Computed values

1. gaseous SiMeBr⁻, doublet, anion of: bromo(methyl)silicon: ωB97X-D3(BJ) Hirshfeld charge of the silicon atom -0.32 e, Hirshfeld charge of the methyl ligand -0.28 e, Hirshfeld charge of the bromine atom -0.40 e, integrated spin density on the Si atom (Hirshfeld partitioning) 0.83, Hirshfeld spin population on the methyl ligand 0.10, integrated spin density on the Br atom (Hirshfeld partitioning) 0.07
2. gaseous SiMe3(NH2), name: aminotrimethylsilane: ωB97X-D3(BJ) Hirshfeld charge of the silicon atom 0.41 e, Hirshfeld charge per methyl ligand -0.09 e, Hirshfeld partial charge on the amido ligand -0.12 e
3. gaseous SiMe3(CH2Ph)⁺, doublet, cation of: (benzyl)trimethylsilane: ωB97X-D3(BJ) Hirshfeld charge of the silicon atom 0.44 e, min. Hirshfeld charge per Me ligand -0.03 e, maximum Hirshfeld charge on a single methyl ligand -0.01 e, Hirshfeld charge on the benzyl ligand 0.62 e, integrated spin density on the Si atom (Hirshfeld partitioning) 0.09, Hirshfeld spin population per methyl ligand (minimum value) 0.01
4. gaseous SiH2(NCMe)⁺, doublet, cation of: (acetonitrile)dihydridosilicon: ωB97X-D3(BJ) Hirshfeld charge of the silicon atom 0.51 e, partial charge (Hirshfeld) per terminal H on the central Si -0.01 e, Hirshfeld charge on the acetonitrile ligand 0.51 e, integrated spin density on the Si atom (Hirshfeld partitioning) 0.79, unpaired spin population on each terminal H of the central Si from Hirshfeld analysis 0.05, Hirshfeld spin population on the acetonitrile ligand 0.10
5. gaseous SiH2FI⁻, doublet, anion of: fluoroiodosilane: ωB97X-D3(BJ) Hirshfeld charge of the silicon atom 0.07 e, Hirshfeld charge on each H atom -0.12 e, Hirshfeld charge of the fluorine atom -0.30 e, Hirshfeld charge of the iodine atom -0.54 e, integrated spin density on the Si atom (Hirshfeld partitioning) 0.63, unpaired spin population on each hydrogen from Hirshfeld analysis 0.03
6. gaseous SiCl3(O2CH)⁻, doublet, anion of: trichloro(formato)silane: ωB97X-D3(BJ) Hirshfeld charge of the silicon atom 0.23 e, least positive Hirshfeld charge at a single Cl center -0.32 e, maximum Cl partial atomic charge (Hirshfeld) -0.22 e, Hirshfeld charge on the formato ligand -0.38 e, integrated spin density on the Si atom (Hirshfeld partitioning) 0.54, minimum Hirshfeld atomic spin population ρs(Cl) 0.05
7. gaseous Si(nPr)⁺, singlet, cation of: propylsilicon: ωB97X-D3(BJ) Hirshfeld charge of the silicon atom 0.65 e, Hirshfeld charge on the propyl ligand 0.35 e
8. gaseous SiCl(NHMe), name: chloro(methylamido)silicon: ωB97X-D3(BJ) Hirshfeld charge of the silicon atom 0.22 e, Hirshfeld charge of the chlorine atom -0.18 e, Hirshfeld charge on the methylamido ligand -0.04 e
9. gaseous SiH3(NiPr2)⁺, doublet, cation of: (diisopropylamino)silane (DIPAS): ωB97X-D3(BJ) Hirshfeld charge of the silicon atom 0.44 e, partial charge (Hirshfeld) per terminal H on the central Si -0.03 e, Hirshfeld charge on the diisopropylamido ligand 0.66 e, integrated spin density on the Si atom (Hirshfeld partitioning) 0.04, unpaired spin population on each terminal H of the central Si from Hirshfeld analysis 0.02, Hirshfeld spin population on the diisopropylamido ligand 0.92
10. gaseous SiMe2(OMe)2⁺, doublet, cation of: dimethoxydimethylsilane: ωB97X-D3(BJ) Hirshfeld charge of the silicon atom 0.59 e, min. Hirshfeld charge per Me ligand 0.09 e, maximum Hirshfeld charge on a single methyl ligand 0.29 e, Hirshfeld charge per OMe ligand 0.02 e, integrated spin density on the Si atom (Hirshfeld partitioning) 0.12, Hirshfeld spin population per methyl ligand (minimum value) 0.08
11. gaseous Si(O)HMe, name: hydrido(methyl)oxosilicon: ωB97X-D3(BJ) Hirshfeld charge of the silicon atom 0.54 e, Hirshfeld charge of the oxygen atom -0.48 e, Hirshfeld charge q of the H atom bonded only to the central Si -0.05 e, Hirshfeld charge of the methyl ligand -0.01 e
12. gaseous SiH2(tBu), name: (tert-butyl)dihydridosilicon: ωB97X-D3(BJ) Hirshfeld charge of the silicon atom 0.21 e, partial charge (Hirshfeld) per terminal H on the central Si -0.08 e, net charge on the tert-butyl ligand from Hirshfeld population analysis -0.04 e, integrated spin density on the Si atom (Hirshfeld partitioning) 0.80, unpaired spin population on each terminal H of the central Si from Hirshfeld analysis 0.05, Hirshfeld spin population on the tert-butyl ligand 0.11
13. gaseous SiEtCl, name: chloro(ethyl)silicon: ωB97X-D3(BJ) Hirshfeld charge of the silicon atom 0.25 e, Hirshfeld partial charge on the ethyl (Et) ligand -0.10 e, Hirshfeld charge of the chlorine atom -0.15 e